Calculated properties

At the DFT-r2SCAN level, Na2SrThF8 (I-4m2) shows an in-plane (ab) hole effective mass of 4.8 m_0 and a hole effective mass along c of 4.4 m_0. According to r2SCAN+rVV10, CsOH·3H2O (P21/c) has a m* of holes at 7° from the normal to (100) of 5.5 m_0 and a b-axis hole mass m_h,b of 7.5 m_0.